We ran r²SCAN-D4//ωB97X-D3(BJ) on electron ionization of gaseous CS with loss of a neutral sulfur atom to leave C⁺ + 2e⁻ (remark: not checked against measurements) and found that its reaction threshold energy from thermochemistry at 0 K is 18.89 eV.
We ran r²SCAN-D4//ωB97X-D3(BJ) on gas-phase Ge(SiH3)2⁺ production via e⁻ + Ge(SiH3)3 → Ge(SiH3)2⁺ + SiH3 + 2e⁻ (remark: not checked against measurements) and found that its reaction threshold energy from thermochemistry at 0 K is 10.15 eV.
When the gas-phase dissociative ionization e⁻ + MoCp2(OH)2 → MoCp(OH)2⁺ + Cp + 2 e⁻ is calculated with r²SCAN-D4//ωB97X-D3(BJ) (remark: not checked against measurements; a ground state's spin is unsure), the reaction threshold energy from thermochemistry at 0 K is 8.60 eV.
We ran PBE0-D3(BJ)//ωB97X-D3(BJ) on electron attachment to an isolated CuCl(PF3) molecule with dissociation into neutral CuCl and the PF3⁻ anion (remark: not checked against measurements) and found that its reaction threshold energy from thermochemistry at 0 K is 1.82 eV.
We ran B2GP-PLYP-D3(BJ)//ωB97X-D3(BJ) on the polar dissociation of an isolated MoF4(OH) molecule to MoF4⁺ and OH⁻ by electron impact (remark: not checked against measurements) and found that its reaction threshold energy from thermochemistry at 0 K is 11.12 eV.
We ran ωB97M-V//ωB97X-D3(BJ) on the gas-phase dissociative ionization e⁻ + RhMe(CO)3 → RhMe(CO)2⁺ + CO + 2 e⁻ (remark: not checked against measurements) and found that its reaction threshold energy from thermochemistry at 0 K is 9.08 eV.
When the gas-phase dissociative electron attachment e⁻ + BF3(thf) → BF3⁻ + THF (thf: tetrahydrofuran) is calculated with r²SCAN-D4//ωB97X-D3(BJ) (remark: not checked against measurements), the reaction threshold energy from thermochemistry at 0 K is 1.12 eV.
We ran B2GP-PLYP-D3(BJ)//ωB97X-D3(BJ) on gas-phase As(SH)2⁺ production via e⁻ + As(SH)3 → As(SH)2⁺ + SH + 2e⁻ (remark: not checked against measurements) and found that its reaction threshold energy from thermochemistry at 0 K is 9.79 eV.